Simulation summary

PBEsol+DMFT gives monoclinic Mn1 Si4 Sn2 V2 (space group C2, monoclinic) a computed energy gap of 0.00 eV.
vdW-DF-C09 predicts that CrMn2C (space group Cmcm) has a density of electronic states g(E) within roughly 0.4 eV on either side of the Fermi level of 0.981 states/eV per atom.
MACE-MPA-0 (machine-learned potential) predicts that a neutral C interstitial in Mg3HfPd4 (space group I4/mmm) (32-atom cell, from the pure elements) has an E$_{form}$ of 2.15 eV.
r2SCAN+D3(BJ)-ATM predicts that the (001) surface of CrB-type YSi (space group Cmcm) (17.1 Å film) has a density of electronic states g(E) within roughly 0.2 eV on either side of the Fermi level of 0.523 states/eV per atom.
HSE predicts that a N$_{As}$ center in orthorhombic Al4 As2 P1 Sb1 (space group Amm2, orthorhombic) (1-in-12 replacement) (remark: doubtful: it includes the strain energy of another functional's geometry) has an energy of substitution of 0.39 eV.
vdW-DF gives Ta2NbMo2S10 (space group Cm) a density of electronic states g(E) within roughly 0.4 eV on either side of the Fermi level of 0.427 states/eV per atom.
sX-LDA predicts that tetragonal Sb1 Sc2 Te1 (space group P4/mmm, tetragonal) has a computed energy gap of 0.00 eV.
GGA-PBEsol predicts that In3Al2P3Sb2 (space group Imm2) has a hole conductivity effective mass (directional harmonic mean) of 0.143 m0.
rVV10+U predicts that Zn substituting for Cu in CuSbTe (space group Pnma) (1 in 8) has a computed occupied-unoccupied gap of 0.000 eV.
MACE-MPA-0 (machine-learned potential) gives the (11-20) surface of LaRuSbO6 (space group P312) (5.3 Å film) a surface energy per unit area of 0.83 J/m².
rev-vdW-DF2 predicts that a Te$_{Se}^{0}$ center (site 1 of 3) in tetragonal Pb6 S1 Se3 Te2 (space group P4mm, tetragonal) (24-atom cell, chemical potentials of the pure elements) (remark: doubtful: it includes the strain energy of another functional's geometry) has an E$_{form}$ of 0.40 eV.
LDA gives a Cl$_{B}$ center in tetragonal dichromium boride (25% Cl doping) a density of electronic states g(E) within roughly 0.4 eV on either side of the Fermi level of 0.919 states/eV per atom.